DFT results

Calculations on brittle cleavage on a (111) plane containing an interstitial hydrogen layer in Si (silicon) (Fd-3m) (Γ_H = 7.8 nm⁻² (1 per primitive 2D cell), cell charge q = 0, cleavage between atomic planes spaced by 2.36 Å, pre-cleavage state with H in the host) with DFT-r2SCAN (remark: the guests' form in the crystal is probably only metastable) yield a Bader charge of H of -0.51 e, a shortest H-Si distance of 1.739 Å and an expansion normal to the sheet of 0.95 Å.
With DFT-r2SCAN, we obtain for Ge on Te's site in alpha-TeO2 (P41212) a Bader charge of the Ge atom (defect charge 0) of 2.45 e and a Bader charge of the Ge atom (defect charge -2) of 1.42 e.
Calculations on an S atom (bonded to H and C, and to 2 Ru of the surface) of intact adsorbed MeSH on uncovered (0001) face of ruthenium (surface concentration Γ = 0.99 nm⁻²) with RPBE ΔSCF on r2SCAN+rVV10 geometries (remark: not checked against measurements; at best metastable, as a reacted form is lower) yield a core-level S 2p3/2 binding-energy shift (relative to S bonded to H and C in gaseous MeSH, after adding the adsorbate-free surface's work function) of -0.46 eV.
With ωB97M-V/SMD//B3LYP-D4, we obtain for the HF-mediated splitting of the Ti–O bond in the Ti(OH)3-OSi(OH)3 cluster model of titanium silicate in aqueous media (explicit solvation by 3 further H2O, 1 mol dm⁻³ etchant, mechanism in which the metal first coordinates the new ligand) (remark: this method missed its lab check; the metal has fewer neighbors than in many solids, so may react far more easily than its film; the metal may hold too few waters; ωB97M-V's barriers on metals are below measured ones; forms with a further bridge, which can be much lower, were left out) a gas-phase electronic part of the Gibbs energy barrier at 25 °C of 79.3 kJ/mol, a continuum solvation part of the Gibbs energy barrier at 25 °C of -36.1 kJ/mol, a zero-point part of the Gibbs energy barrier at 25 °C of -6.7 kJ/mol, a thermal enthalpy part of the Gibbs energy barrier at 25 °C of -0.3 kJ/mol and an entropic (-TΔS) part of the Gibbs energy barrier at 25 °C of -0.4 kJ/mol.
Calculations on a single Mo adatom on W(110) with 0.25 ML Ge substituted into the top layer with transition-state theory on r2SCAN+rVV10 (remark: not checked against measurements; the adatom is metastable, as it's lower once it enters or rearranges the surface; the added element's arrangement is assumed; the prefactor is assumed, and may be tenfold off) yield a rate per path of exchange with a surface atom (25 °C) of 2.9e+07 s⁻¹, a rate per path of exchange with a surface atom (100 °C) of 2.7e+08 s⁻¹, a rate per path of exchange with a surface atom (250 °C) of 3.4e+09 s⁻¹ and a rate per path of exchange with a surface atom (400 °C) of 1.4e+10 s⁻¹.
Calculations on an adlayer of NH on the Si-terminated (111) surface of C54 TiSi2 (1.36 nm² surface supercell) with rev-vdW-DF2 (remark: the surface itself rearranges; lies above a mixture of thinner and denser layers in rev-vdW-DF2) yield a work function (8.8 per nm²) of 3.41 eV and a mean Bader charge per adsorbate (8.8 per nm²) of -1.46 e.
Calculations on the wet-etch step in which aqueous OH⁻ breaks the Si-Ge bond of the SiGe cluster model SiHF2-GeH3 (3 additional explicit H₂O, etchant at 1 mol L⁻¹, alternative pathway (associative) rather than the lowest found) with ωB97M-V/SMD//B3LYP-D4 (remark: this method missed its lab check; rough, as a constrained structure stands in for a saddle; ωB97M-V's barriers for Ge and SiGe are far above those from measured etch rates) yield a Gibbs energy barrier at 25 °C (largest rise from the reactants or any minimum reached first) of 41.3 kJ/mol.
With r2SCAN+rVV10, we obtain for Te-doped m-HfO2 (P21/c), 3.12 cat% Te (cell and ions relaxed to zero stress, single Hf31TeO64 SQS cell) a mean static permittivity (at fixed strain) of 17.9, a lowest principal static permittivity (at fixed strain) of 14.9, a middle principal static permittivity (at fixed strain) of 18.9 and a highest principal static permittivity (at fixed strain) of 20.0.
Calculations on Sc-doped wurtzite AlN with Sc on 16.7% of cation sites ((0001) film, biaxial strain ε = -3%, one quasi-random cation arrangement in an Al40Sc8N48 cell) with DFT-r2SCAN (remark: the same calculation in r2SCAN+rVV10 missed its lab check) yield an optical permittivity perpendicular to c of 4.55 and an optical permittivity along c of 4.77.
With r2SCAN on HSE06 geometries, we obtain for a Sn-site vacancy adjacent to an O-site vacancy (V_Sn–V_O) in rutile tin dioxide (charge -1, spin 1/2, about C1 symmetry, nucleus: O with 2 Sn at 2.07 to 2.09 Å, with the most spin) a quadrupole coupling eQVzz/h of ¹⁷O of -13.0 MHz and a net spin on the atom (in its Voronoi cell) of 0.852 electrons.
Calculations on the gas-phase dissociative ionization e⁻ + TeH(iPr) → TeH + iPr⁺ + 2 e⁻ with B2GP-PLYP-D3(BJ)//ωB97X-D3(BJ) (remark: not checked against measurements) yield a thermochemical threshold energy at 0 K of 9.36 eV.
With PBE0-D3(BJ)//ωB97X-D3(BJ), we obtain for gaseous HfMeCl (name: chloro(methyl)hafnium) (remark: not checked against measurements) a vertical ionization energy of 7.18 eV, an adiabatic ionization energy of 6.79 eV, a vertical electron affinity of 0.73 eV, an adiabatic electron affinity of 0.80 eV and an anion vertical detachment energy of 0.99 eV.